crystal & space group & case & functional & E_ads(CO) from MLIP relaxation [eV] \\
\hline
Y2Ru2Si & Immm & (001) surface, slab: large & PET-MAD, on a structure that it relaxed and DFT didn't & -1.09 \\